We ran r2SCAN on Be$_{2}$Au$_{3}$Ir in P4/mmm and found that its formation energy is -0.31 eV per atom.
In the lab, TlI (Cmcm) shows a band gap of 2.8 eV. When TlI in I4$_{1}$md is calculated with HSE06, the theoretical band gap is 2.86 eV.